DFT results

Q: What does AM05 give for Pt3V2 (Immm, orthorhombic) (biaxial ε∥ = -3%, (100) plane)?
A: The density of states within about 0.2 eV of the Fermi energy is 0.847 states/eV per atom.

Q: What does DFT-r2SCAN give for Al2Ta (P6_422, hexagonal)?
A: The a is 4.991 angstrom, the c-axis lattice parameter is 6.924 angstrom, the volumetric mass density is 7.834 g/cm3, the nearest-neighbor distance averaged over all atoms is 2.710 angstrom and the shortest interatomic distance involving Al is 2.710 angstrom.

Q: What does DFT-HSE06 give for BaCu4P2 (R-3m) (-1% biaxial strain in the (0001) plane)?
A: The density of states within about 0.2 eV of the Fermi energy is 0.151 states/eV per atom.

Task: estimate the B1WC result for Ga2AlN2P (Imm2) (+0.5% biaxial strain in the (010) plane).
Answer: theoretical minimum direct band gap 1.274 eV and median of the energy distribution of optical transitions 6.969 eV